{"compound": "LiPt3CdZn3", "space_group": "P-4m2", "system": "Na substituting for Li, 1 in 4", "method": "DFT-PBEsol", "cell length a [Å]": 3.799, "unit-cell edge length c [Å]": 8.154, "average bond length at the dopant site (12 nearest neighbors) [Å]": 2.762, "volume change per atom [%]": 1.205}